DFT results

InGaB2N4 [P3m1] / MACE-MPA-0 (machine-learned potential) / elastic constant C44: 39.53 GPa / Poisson's ratio (Hill average): 0.358 / Vickers hardness (empirical estimate): 10.37 GPa / longitudinal speed of sound in a polycrystal: 7.308 km/s / transverse speed of sound in a polycrystal: 3.441 km/s / elastic Debye temperature: 546.6 K
stannite Cu2HgGeS4 [I-42m], -2% uniaxial strain along [100] / PBEsol+SOC / energy relative to the unstrained cell: 1.194 meV/atom / uniaxial stress, positive in tension: -0.967 GPa